First-principles data

With PBEsol, we obtain for the (010) facet of monoclinic Fe3Pt2Ni (space group C2/m) (7.9 Å thick film) a magnetic moment per atom of 1.7 Bohr magnetons per atom.
Calculations on tetragonal Pd2NiAu (space group P4/mmm) with PBEsol yield a magnetic moment per atom of 0.3 Bohr magnetons per atom.
With PBEsol, we obtain for the (110) surface of L10 CoNi (space group P4/mmm) (6.9 Å film) a magnetic moment per atom of 1.2 Bohr magnetons per atom.
Calculations on orthorhombic Mn2Ge (space group Fmmm) with optPBE-vdW yield a magnetic moment per atom of 1.7 Bohr magnetons per atom.
Calculations on a (001) slab of Ti2Co (film thickness ~10 Å, {100}-oriented with respect to the parent cubic axes, Zr in place of the outermost Ti) with MS-PBEl yield a magnetic moment per atom of 0.6 Bohr magnetons per atom.
Calculations on the (010) facet of orthorhombic VW2Si6 (space group Immm) (3.9 Å thick film) with r2SCAN+rVV10 yield a magnetic moment per atom of 0.2 Bohr magnetons per atom.
With HSE06, we obtain for the (101) facet of tetragonal FeRh3Al2 (space group P4/mmm) (8.4 Å thick film) a magnetic moment per atom of 0.8 Bohr magnetons per atom.
Calculations on rhombohedral NdOF with LDA (VWN) yield a magnetic moment per atom of 1.0 Bohr magnetons per atom.
Calculations on the (110) facet of tetragonal Co2PdNi2 (space group I4/mmm) (7.2 Å thick film) with r²SCAN yield a magnetic moment per atom of 1.2 Bohr magnetons per atom.
With r²SCAN, we obtain for the (010) facet of orthorhombic CoPt2Cu4 (space group Immm) (5.4 Å thick film) a magnetic moment per atom of 0.3 Bohr magnetons per atom.
Calculations on the (0001) facet of rhombohedral NiGeO3 (space group R-3) (4.5 Å thick film) with LDA+U+SOC yield a magnetic moment per atom of 0.4 Bohr magnetons per atom.
With HSE03, we obtain for a (110) slab of MnBiO4 (~8 Å thick, indexed on the ordered crystal's axes, outermost O replaced by S) a magnetic moment per atom of 0.3 Bohr magnetons per atom.
Calculations on the (001) facet of monoclinic Fe3Co2Ni7 (space group C2) (18.1 Å thick film) with PBEsol yield a magnetic moment per atom of 1.3 Bohr magnetons per atom.
Calculations on triclinic Fe9Al7In5 (space group P1) with PBEsol yield a magnetic moment per atom of 0.8 Bohr magnetons per atom.
Calculations on the (10-10) facet of hexagonal ZrFeSb (space group P6_3mc) (11.2 Å thick film) with HSE06 yield a magnetic moment per atom of 0.7 Bohr magnetons per atom.
With WC, we obtain for tetragonal RbK2OsO4 (space group I-4m2) a magnetic moment per atom of 0.1 Bohr magnetons per atom.